## ordered Sc2Se1.5S0.5Te in C2, monoclinic, (010) plane strained biaxially by -1%
GGA-PBEsol results
remark: doubtful
average high-frequency dielectric constant: 12.30
zero-frequency electronic refractive index (directional average): 3.508

## KTlCl4 in I41/a
r²SCAN results
average high-frequency dielectric constant: 2.895
zero-frequency electronic refractive index (directional average): 1.701